Task: estimate the RPBE result for the (021) surface of CaHf3N4 (Cmmm) (remark: on (021), O next to Hf, H to N).
Answer: RPBE dissociative adsorption energy of H<sub>2</sub>O (adjacent fragments) -1.12 eV

Q: What does RPBE give for the (110) tetragonal Ti<sub>4</sub>NiBi<sub>2</sub> surface (I4/mcm) (remark: on (110), next to Ti)?
A: The RPBE dissociative adsorption energy of H<sub>2</sub>O (adjacent fragments) is -1.57 eV.

Q: What does RPBE give for the (001) tetragonal ScRuSn surface (I4/mmm) (remark: on (001), O next to Sc, H to Sn)?
A: The RPBE dissociative adsorption energy of H<sub>2</sub>O (adjacent fragments) is -0.18 eV.

Q: What does RPBE give for the (11-20) trigonal Mg<sub>7</sub>Hg<sub>2</sub> surface (P-3m1) (remark: on (11−20), O next to Mg, H to Hg and Mg)?
A: The RPBE dissociative adsorption energy of H<sub>2</sub>O (adjacent fragments) is -0.89 eV.

Q: What does RPBE give for the (110) CsCl-type TiCo surface (remark: on (110), next to Co and Ti)?
A: The RPBE dissociative adsorption energy of H<sub>2</sub>O (adjacent fragments) is -2.12 eV.

Task: estimate the RPBE result for the (01-12) rhombohedral Sc<sub>3</sub>Hf<sub>5</sub>N<sub>8</sub> surface (R-3m) (remark: on the ScHfN2 side of (01−12), O next to Hf, H to N).
Answer: RPBE dissociative adsorption energy of H<sub>2</sub>O (adjacent fragments) -0.58 eV